Computed values

Formula & Method & Remark & log10 k$_{des}$(200 °C) in s⁻¹ & log10 k$_{des}$(300 °C) in s⁻¹ & log10 k$_{des}$(400 °C) in s⁻¹ \\
\hline
cyclo[CH2CH2CH2CH2CH2] adsorbed on Al-terminated γ-TiAl(110) & detailed balance with unit sticking on rev-vdW-DF2 & this method missed its lab check on binding energies & 12.1 & 12.6 & 12.9 \\